When CuBe2BS4 in I-4 (compare: mixture) is calculated with PBEsol against the same mixture, the energy in PBEsol above the mixture of its competing phases is 35 meV per atom. When GePPd<sub>2</sub>Sr<sub>2</sub> in P-6m2 (compare: mixture) is calculated with PBEsol against the same mixture, the energy in PBEsol above the mixture of its competing phases is 45 meV per atom. When fluorite-type copper dialuminide (compare: mixture) is calculated with PBEsol against the same mixture, the energy in PBEsol above the mixture of its competing phases is -42 meV per atom. When scandium iridium boride (ScIr<sub>3</sub>B) in Pm-3m (compare: mixture) is calculated with PBEsol against the same mixture, the energy in PBEsol above the mixture of its competing phases is 93 meV per atom. We ran PBEsol against the same mixture on PdBe<sub>12</sub> intermetallic in I4/mmm (compare: mixture) and found that its energy in PBEsol above the mixture of its competing phases is 89 meV per atom. We ran PBEsol against the same mixture on ordered CaMg<sub>0.5</sub>Cd<sub>0.5</sub> in P4/mmm (compare: mixture) and found that its energy in PBEsol above the mixture of its competing phases is 14 meV per atom. When LaNiAl<sub>4</sub> intermetallic in Cmcm (compare: mixture) is calculated with PBEsol against the same mixture, the energy in PBEsol above the mixture of its competing phases is 7 meV per atom. We ran PBEsol against the same mixture on strontium nickel antimonide (SrNiSb) in P-6m2 (compare: mixture) and found that its energy in PBEsol above the mixture of its competing phases is 31 meV per atom. When magnesium zirconium germanide (MgZrGe) in Pnma (compare: mixture) is calculated with PBEsol against the same mixture, the energy in PBEsol above the mixture of its competing phases is 70 meV per atom. When F<sub>22</sub>In<sub>3</sub>Lu<sub>3</sub>Si in Fm-3m (compare: mixture) is calculated with PBEsol against the same mixture relaxed again, the energy in PBEsol above the mixture of its competing phases is 20 meV per atom. We ran PBEsol against the same mixture on Br<sub>2</sub>Li<sub>3</sub>N<sub>3</sub> in C2/m (compare: mixture) and found that its energy in PBEsol above the mixture of its competing phases is 18 meV per atom.